Computed values

| formula | symmetry | theory | density [g/cm³] | cohesive energy [eV/atom] | states at Fermi level [per eV per atom] |
|---|---|---|---|---|---|
| orthorhombic Ca4Ga3Si5 | Fmm2 | DFT-r2SCAN | 3.35 | 3.83 | 0.322 |